DFT results

| compound | space group | functional | remark | relative energy vs. the I4/mmm polymorph [meV atom⁻¹] |
|---|---|---|---|---|
| Nb2O5 | P2/m | LDA (VWN) | doubtful: it includes the strain energy of another functional's geometry | -163.8 |
| hcp Cu | P63/mmc | PBEsol | doubtful | -32.09 |